## InAl2P2N (P3m1)
r2SCAN+D3(BJ)-ATM results
remark: doubtful: the cell is unstable against strain in DFT
bulk modulus: 98 GPa

## pyrochlore lutetium titanate
MACE-MPA-0 (machine-learned potential) results
volume: 11.5 Å³ per atom

## manganese selenide (P63/mmc), +2.4% (11-20) biaxial strain
MACE-MPA-0 (machine-learned potential) results
remark: not the ground state
energy relative to the unstrained cell: 6.806 meV/atom
mean in-plane stress, positive in tension: 2.238 GPa

## wurtzite boron phosphide (P63mc)
PET-OMAD-S (machine-learned potential) results
bulk modulus: 162 GPa
lab value: BP (F-43m): bulk modulus 173 GPa

## Ga3Al3Sb5P (P3m1)
PET-OMat-S (machine-learned potential) results
shear modulus (Hill average): 28.00 GPa
Young's modulus (Hill average): 70.50 GPa
elastic constant C11: 87.98 GPa
elastic constant C12: 32.92 GPa
elastic constant C13: 23.44 GPa
elastic constant C33: 103.6 GPa

## H2SnWO6 (R-3)
DFT (PBEsol) results
hole mass (harmonic mean over directions): 1.103 m_e

## ordered Cd0.5Zn0.5SnSb2 (I-4)
MACE-MPA-0 (machine-learned potential) results
bulk modulus: 42 GPa

## Nb8MnOs6 (Cmm2)
DFT (PBE) results
volume: 16.4 Å³ per atom

## Mg2ZnO3 (P-3m1), uniaxial strain ε = -2.4% along [0001]
BLYP results
volume: 10.0 Å³ per atom

## Dion–Jacobson layered perovskite CsLaNb2O7
DFT (PBE) results
formation energy: -2.88 eV per atom

## ordered Ta0.5Nb1.5CN (I4/mmm), -1% (001) biaxial strain
DFT (PBEsol) results
density of states within about 0.2 eV of the Fermi level: 0.395 states/eV per atom
energy relative to the unstrained cell: 5.706 meV/atom
mean in-plane stress, positive in tension: -8.721 GPa

## Hf3NbO8 (P-4m2), -2% (001) biaxial strain
DFT (PBE) results
remark: doubtful: the average over energy may be far from the value at the Fermi level itself, and can even change the other way
density of states within about 0.4 eV of the Fermi level: 0.270 states/eV per atom